## Ge(100)-(2×1) with one OH and one H coadsorbed on each dimer in a non-alternating arrangement along the row, surface O atom (bonded to H and Ge, and to Si of the adsorbate; donating an H bond to Cl; level with the adsorbate-free surface's top heavy atom) beside reacted SiMe3Cl (split into C3H9Si (on O) and Cl (with no bond to the surface)), coverage 0.78 per nm²
HSE06 ΔSCF on r²SCAN+rVV10 geometries results
remark: its lab check passed, but had no case like this; other products may be lower
O 1s BE (vs. E_vac of the adsorbate-free surface, one-point calibration to experiment): 537.11 eV

## Ru_5/SiO₂(101) (α-cristobalite, 4.9 NH₂ nm⁻²), lowest form found, unreacted with the surface
DFT (PBEsol) results
remark: the same calculation in r2SCAN+rVV10 missed its lab check; may include a change of the surface itself; rests on an intact structure that is metastable against reacting with the surface; a cluster changed between flat and heaped in this method; the surface is metastable, as it has a lower form
E_frag (3 + 2 atoms, fragments adsorbed): 4.79 eV